Task: estimate the transition-state theory on rev-vdW-DF2//r²SCAN+rVV10 result for W(CO)6 adsorbed on a full inhibitor layer of butanethiol (bound by BuSH → C4H9S* + ½ H2; 6.1 per nm²), less one molecule per cell, on W (110), bare (1.48 nm² cell) (remark: not checked against measurements; the reference layer relaxed to a lower form; with estimated vibrations).
Answer: log10 of the rate constant for non-dissociative desorption in s⁻¹ at 150 °C 12.4

Q: What does transition-state theory on optB88-vdW//r²SCAN+rVV10 give for HfCl4 adsorbed on a full inhibitor layer of butanethiol (bound by BuSH + OH* → C4H9S* + H2O; 5.8 per nm²) on hydroxylated hexagonal La2O3(0001) (10.0 OH/nm²) (1.20 nm² cell) (remark: not checked against measurements; the slab has a lower form; the surface has many forms, and lower ones may exist; with estimated vibrations)?
A: The log10 of the rate constant for non-dissociative desorption in s⁻¹ at 150 °C is 12.1 and the log10 of the rate constant for non-dissociative desorption in s⁻¹ at 250 °C is 13.0.

Task: estimate the transition-state theory on optB88-vdW//r²SCAN+rVV10 result for tetrakis(dimethylamido)hafnium adsorbed on a full inhibitor layer of pyridine (bound by pyridine → C5H4N* + ½ H2; 4.2 per nm²) on Pt (111), bare (1.67 nm² cell) (remark: not checked against measurements; with estimated vibrations).
Answer: log10 of the rate constant for non-dissociative desorption in s⁻¹ at 150 °C 10.1, log10 of the rate constant for non-dissociative desorption in s⁻¹ at 250 °C 11.8 and log10 of the rate constant for non-dissociative desorption in s⁻¹ at 350 °C 13.0

Task: estimate the transition-state theory on rev-vdW-DF2//r²SCAN+rVV10 result for Mo(CO)6 adsorbed on a full inhibitor layer of octylphosphonic acid (bound by OctPO3H2 → PC8H18O3* + ½ H2; 5.0 per nm²), less one molecule per cell, on bare TiN(100) (1.78 nm² cell) (remark: not checked against measurements; with estimated vibrations).
Answer: log10 of the rate constant for non-dissociative desorption in s⁻¹ at 150 °C 12.5